| Compound | Case | Functional | Mean Mn-C bond length [Å] | Shortest intermolecular O-H contact [Å] | Shortest intermolecular O-C contact [Å] | Shortest intermolecular C-H contact [Å] | Shortest intermolecular Mn-O contact [Å] |
|---|---|---|---|---|---|---|---|
| solid Mn2(C8H6)(CO)6 (C8H6 has SMILES C1=CC2=CC=CC2=C1) | crystalline molecular solid, P-1 symmetry, primitive-cell Z = 1 | rev-vdW-DF2 | 2.023 | 2.47 | 3.09 | 2.99 | 4.21 |